Simulation summary

[RPBE] ReCoAlSi (F-43m), (110) surface, slab: large: H2O adsorption energy using the revised PBE functional of Hammer, Hansen and Nørskov = -0.32 eV
[RPBE] hexagonal BCuIr2 (0001) (P63/mmc), slab: large: H2O adsorption energy using the revised PBE functional of Hammer, Hansen and Nørskov = -0.16 eV, NH3 adsorption energy using the revised PBE functional of Hammer, Hansen and Nørskov = -0.74 eV, E_ads(H2O) − E_ads(NH3) (RPBE) = 0.58 eV